r2SCAN+rVV10 predicts that a neutral sulfur-on-molybdenum antisite (S$_{Mo}$) in MoWS$_2$Se$_2$ (P3m1) (24-atom cell) (remark: doubtful: the moment doesn't fit the electron count, so bands are partly filled on this k-mesh) has a net μ$_{spin}$ per cell of 0.562 Bohr magnetons and a highest spin moment of any atom of 0.090 Bohr magnetons.
PBE+D3(BJ) predicts that Zr substituting for Bi in CuBiSCl2 (Cmcm) (25% Zr) has a net μ$_{spin}$ per cell of 0.922 Bohr magnetons and a highest spin moment of any atom of 0.524 Bohr magnetons.
PBEsol predicts that a zinc-for-antimony substitution (Zn$_{Sb}$) in SbFeO$_3$ (R3c) (1 in 6) (remark: doubtful) has a net μ$_{spin}$ per cell of 0.123 Bohr magnetons and a highest spin moment of any atom of 3.682 Bohr magnetons.
PBE predicts that a neutral yttrium-on-tantalum antisite (Y$_{Ta}$) (site 2 of 2) in Ta$_2$YLaO$_8$ (C2) (24-atom cell) has a net μ$_{spin}$ per cell of 2 Bohr magnetons and a highest spin moment of any atom of 0.537 Bohr magnetons.
WC gives a thallium-for-mercury substitution (Tl$_{Hg}$) (next to 4 Se) in Zn$_4$Hg$_2$Se$_5$Te (P3m1) (25% Tl) (remark: doubtful: the moment doesn't fit the electron count, so bands are partly filled on this k-mesh) a net μ$_{spin}$ per cell of 0.723 Bohr magnetons and a highest spin moment of any atom of 0.264 Bohr magnetons.
PBEsol gives Zn substituting for As in NiAs2O4 (P42/mbc) (1 in 8) a net μ$_{spin}$ per cell of 7 Bohr magnetons and a highest spin moment of any atom of 1.503 Bohr magnetons.
PBE+D2 gives a sulfur-for-nitrogen substitution (S$_{N}$) (site 1 of 2) in BN (P$\bar{6}$m2) (1 in 18) a net μ$_{spin}$ per cell of 1 Bohr magnetons.
PBEsol predicts that a neutral In vacancy in InGaN2 (P3m1) (36-atom cell) has a net μ$_{spin}$ per cell of 3 Bohr magnetons and a highest spin moment of any atom of 0.474 Bohr magnetons.
AM05 gives a tin-for-gallium substitution (Sn$_{Ga}$) in a sheet of GaTeCl (1 in 12) a net μ$_{spin}$ per cell of 1 Bohr magnetons and a highest spin moment of any atom of 0.273 Bohr magnetons.
LDA predicts that a neutral Al vacancy in AlGa2N3 (Imm2) (30-atom cell) has a net μ$_{spin}$ per cell of 3 Bohr magnetons and a highest spin moment of any atom of 0.230 Bohr magnetons.
PBE0 predicts that a neutral germanium vacancy (V$_{Ge}$) (site 2 of 6) in Ge$_6$Si (C2/m) (42-atom cell) (remark: doubtful) has a net μ$_{spin}$ per cell of 1.987 Bohr magnetons.
PBE predicts that a germanium-for-indium substitution (Ge$_{In}$) in epsilon-In$_2$S$_3$ (1 in 12) (remark: doubtful: the moment doesn't fit the electron count, so bands are partly filled on this k-mesh) has a net μ$_{spin}$ per cell of 0.876 Bohr magnetons and a highest spin moment of any atom of 0.165 Bohr magnetons.
LDA gives S substituting for I in KIF4 (Fmmm) (1 in 4) a net μ$_{spin}$ per cell of 1 Bohr magnetons and a highest spin moment of any atom of 0.632 Bohr magnetons.
r2SCAN predicts that a neutral gallium vacancy (V$_{Ga}$) in AlGaP$_2$ (P$\bar{4}$m2) (32-atom cell) (remark: doubtful) has a net μ$_{spin}$ per cell of 2.997 Bohr magnetons and a highest spin moment of any atom of 0.280 Bohr magnetons.
PBEsol+D3(BJ) gives a neutral Se-on-Bi antisite in Bi2O2Se (I4/mmm) (25-atom cell) (remark: doubtful) a net μ$_{spin}$ per cell of 0.499 Bohr magnetons and a highest spin moment of any atom of 0.111 Bohr magnetons.
PBEsol predicts that a neutral hafnium-on-vanadium antisite (Hf$_{V}$) in VHfO$_4$ (Cmmm) (24-atom cell) has a net μ$_{spin}$ per cell of 3 Bohr magnetons and a highest spin moment of any atom of 1.188 Bohr magnetons.
PBEsol gives Cd substituting for Ga in In2GaAlO6 (P-6m2) (1 in 4) a net μ$_{spin}$ per cell of 1.001 Bohr magnetons and a highest spin moment of any atom of 0.165 Bohr magnetons.
r2SCAN predicts that a neutral Al vacancy in ZnAlInSe4 (I-4) (35-atom cell) has a net μ$_{spin}$ per cell of 3 Bohr magnetons and a highest spin moment of any atom of 0.342 Bohr magnetons.
AM05 gives a zirconium-for-yttrium substitution (Zr$_{Y}$) in M'-type TaYO$_4$ (1 in 4) (remark: doubtful) a net μ$_{spin}$ per cell of 0.414 Bohr magnetons and a highest spin moment of any atom of 0.145 Bohr magnetons.
LDA gives an antimony-for-sulfur substitution (Sb$_{S}$) (next to 3 Cr and 1 Cu) in Cr$_4$AlCuS$_8$ (I$\bar{4}$m2) (1 in 16) a net μ$_{spin}$ per cell of 22.93 Bohr magnetons and a highest spin moment of any atom of 2.878 Bohr magnetons.
PBE gives a neutral nitrogen vacancy (V$_{N}$) (site 5 of 8) in Ge$_3$Si$_3$N$_8$ (Pm) (28-atom cell) (remark: doubtful) a net μ$_{spin}$ per cell of 0.346 Bohr magnetons and a highest spin moment of any atom of 0.098 Bohr magnetons.
r2SCAN gives a neutral magnesium vacancy (V$_{Mg}$) in MgO (32-atom cell) a net μ$_{spin}$ per cell of 2 Bohr magnetons and a highest spin moment of any atom of 0.177 Bohr magnetons.
HSE06 gives Te substituting for Se ($\mathrm{Te_{Se}}$) in trigonal S$_3$SeVW (P3m1, trigonal) (on 1 of 4 sublattice sites) a net μ$_{spin}$ per cell of 3.999 Bohr magnetons and a highest spin moment of any atom of 1.064 Bohr magnetons.
PBE+D3 gives a neutral K vacancy in KAlF4 (P4/mbm) (24-atom cell) a net μ$_{spin}$ per cell of 1.002 Bohr magnetons and a highest spin moment of any atom of 0.078 Bohr magnetons.